Simulation summary

formula & system & method & remark & E$_{th}$ (thermochemical, 0 K) [eV] \\
\hline
reaction SbCl$_{2}$(g) + e⁻ → SbCl⁺(g) + Cl(g) + 2e⁻ & - & B2GP-PLYP-D3(BJ)//ωB97X-D3(BJ) & not checked against measurements & 11.51 \\
dissociative electron attachment to gas-phase COI$_{2}$ yielding CI$_{2}$⁻ + O & - & B2GP-PLYP-D3(BJ)//ωB97X-D3(BJ) & not checked against measurements & 5.14 \\
gas-phase dissociative ionization e⁻ + PhNHMe → C6H6N (SMILES [NH]c1ccccc1) + CH3⁺ + 2 e⁻ & parent molecule: N-methylaniline & B2GP-PLYP-D3(BJ)//ωB97X-D3(BJ) & this method's mean absolute error is over its lab check's limit; spin-contaminated & 12.97 \\
gas-phase ion-pair formation e⁻ + RhCp(C2H4) → Rh(C2H4)⁺ + Cp⁻ + e⁻ & - & PBE0-D3(BJ)//ωB97X-D3(BJ) & not checked against measurements & 8.50 \\
the gas-phase ion-pair formation e⁻ + ScOBr → ScBr⁺ + O⁻ + e⁻ & - & ωB97M-V//ωB97X-D3(BJ) & not checked against measurements; unsure, as CCSD(T) disagrees & 11.95 \\
gas-phase dissociative electron attachment e⁻ + SnEtCl → SnCl⁻ + C2H5 & - & ωB97M-V//ωB97X-D3(BJ) & not checked against measurements & 0.85 \\
the gas-phase ion-pair formation e⁻ + InMe2(NHtBu) → InMe2⁻ + NHtBu⁺ (rearranged) + e⁻ & - & PBE0-D3(BJ)//ωB97X-D3(BJ) & not checked against measurements & 6.65 \\
the gas-phase dissociative electron attachment e⁻ + IrOBr4 → IrOBr3⁻ + Br & - & B2GP-PLYP-D3(BJ)//ωB97X-D3(BJ) & not checked against measurements; spin-contaminated & -2.28 \\
the gas-phase dissociative ionization e⁻ + Au(C2H4) → Au⁺ + C2H4 + 2 e⁻ & - & CCSD(T)//ωB97X-D3(BJ) & not checked against measurements & 9.67 \\
gas-phase dissociative ionization e⁻ + Ru(allyl)2(CO) → Ru(allyl)2 + CO⁺ + 2 e⁻ & - & PBE0-D3(BJ)//ωB97X-D3(BJ) & not checked against measurements; a ground state's spin is unsure & 16.03 \\
gas-phase dissociative ionization e⁻ + Sn(allyl)Me3 → Sn(allyl)Me2 + CH3⁺ + 2 e⁻ & - & r2SCAN-D4//ωB97X-D3(BJ) & not checked against measurements & 12.77 \\
reaction SOCl$_{2}$(g) + e⁻ → SOCl⁺(g) + Cl(g) + 2e⁻ & - & B2GP-PLYP-D3(BJ)//ωB97X-D3(BJ) & not checked against measurements & 11.60 \\
gas-phase dissociative electron attachment e⁻ + YCl3(NCMe) → YCl3⁻ + MeCN & NCMe: acetonitrile & ωB97M-V//ωB97X-D3(BJ) & not checked against measurements & -0.11 \\
the gas-phase ion-pair formation e⁻ + AlCl(OH) → Al(OH)⁺ + Cl⁻ + e⁻ & - & PBE0-D3(BJ)//ωB97X-D3(BJ) & not checked against measurements & 8.47 \\
the gas-phase ion-pair formation e⁻ + IrF2 → IrF⁺ + F⁻ + e⁻ & - & ωB97M-V//ωB97X-D3(BJ) & not checked against measurements & 10.92 \\
the gas-phase dissociative electron attachment e⁻ + IrBr → Ir + Br⁻ & - & r2SCAN-D4//ωB97X-D3(BJ) & not checked against measurements & -0.09 \\
reaction In(OAc)$_{2}$(g) + e⁻ → In(OAc)⁺(g) + OAc(g) + 2e⁻ & - & B2GP-PLYP-D3(BJ)//ωB97X-D3(BJ) & not checked against measurements & 10.87 \\
gas-phase dipolar dissociation e⁻ + CoCl → Co⁺ + Cl⁻ + e⁻ & - & CCSD(T)//ωB97X-D3(BJ) & not checked against measurements; spin-contaminated & 7.82 \\
the gas-phase dissociative ionization e⁻ + TiF4(NH3) → TiF3(NH3)⁺ + F + 2 e⁻ & - & PBE0-D3(BJ)//ωB97X-D3(BJ) & not checked against measurements & 12.48 \\
gas-phase dissociative ionization e⁻ + SiH2F(NsBu2) → SiH2F⁺ + NsBu2 + 2 e⁻ & - & B2GP-PLYP-D3(BJ)//ωB97X-D3(BJ) & not checked against measurements & 12.17 \\
loss of Cl⁻ from WO$_{2}$Cl on gas-phase electron attachment to leave neutral WO$_{2}$ & - & B2GP-PLYP-D3(BJ)//ωB97X-D3(BJ) & not checked against measurements & 1.38 \\
gas-phase dissociative ionization e⁻ + Si(OH)3(OEt) → Si(OH)3 + OEt⁺ (rearranged) + 2 e⁻ & - & CCSD(T)//ωB97X-D3(BJ) & not checked against measurements & 11.72 \\
gas-phase dissociative ionization e⁻ + TiCl3(NHMe) → TiCl2(NHMe) + Cl⁺ + 2 e⁻ & - & CCSD(T)//ωB97X-D3(BJ) & not checked against measurements; some of this molecule's thresholds have a large triples correction & 17.13 \\
the gas-phase dissociative electron attachment e⁻ + SF2Br → SF2⁻ + Br & - & B2GP-PLYP-D3(BJ)//ωB97X-D3(BJ) & not checked against measurements & -1.05 \\